| Crystal | Space group | Method | Result |
|---|---|---|---|
| Cd2Zn5S5Te2 | R3m | PET-OMat-S (machine-learned potential) | G_VRH 22.83 GPa; polycrystalline Young's modulus (Hill) 59.91 GPa; C11 83.07 GPa; C12 39.42 GPa; C13 33.08 GPa; C33 102.0 GPa |
| Ge3Si | No. 160 | PET-OMAD-S (machine-learned potential) | G_VRH 42.43 GPa; polycrystalline Young's modulus (Hill) 105.9 GPa; C11 133.7 GPa; C12 42.02 GPa; C13 34.40 GPa; C33 140.7 GPa |
| NaBiSn2O6 | No. 146 | SevenNet-0 (machine-learned potential) | G_VRH 58.02 GPa; polycrystalline Young's modulus (Hill) 149.3 GPa; C11 215.1 GPa; C12 102.0 GPa; C13 70.71 GPa; C33 155.9 GPa |
| InGa2AlSb3As | No. 38 | DFT (PBEsol) | G_VRH 27.81 GPa; polycrystalline Young's modulus (Hill) 70.88 GPa; highest Gamma-point phonon wavenumber of the calculated cell 327.1 cm-1; mixing enthalpy with respect to Amm2 InGa2AlSb4 and Amm2 InGa2AlAs4 10.67 meV per atom; Poisson's ratio (Hill) 0.274; Vickers hardness HV from an empirical formula 4.200 GPa |
| HfRuCoAl | No. 216 | HSE06 hybrid DFT | G_VRH 133.7 GPa; polycrystalline Young's modulus (Hill) 329.7 GPa; C11 386.1 GPa; C12 116.1 GPa; C44 132.8 GPa; Poisson's ratio (Hill) 0.233 |
| InBN2 | No. 115 | SevenNet-l3i5+D3(BJ) (machine-learned potential) | G_VRH 98.63 GPa; polycrystalline Young's modulus (Hill) 255.0 GPa; C11 417.6 GPa; C12 34.42 GPa; C13 147.0 GPa; C33 359.2 GPa |
| SnSi11 | No. 115 | PET-OMat-S (machine-learned potential) | G_VRH 53.58 GPa; polycrystalline Young's modulus (Hill) 131.6 GPa; C11 160.8 GPa; C12 28.34 GPa; C13 52.34 GPa; C33 137.2 GPa |
| Ba2PdO4 | No. 65 | DFT (PBEsol) | G_VRH 34.86 GPa; polycrystalline Young's modulus (Hill) 92.18 GPa; Poisson's ratio (Hill) 0.322; isotropic aggregate VP 4.883 km s⁻¹; aggregate shear-wave velocity VS 2.502 km s⁻¹; Debye temperature from elastic wave velocities 312.9 K |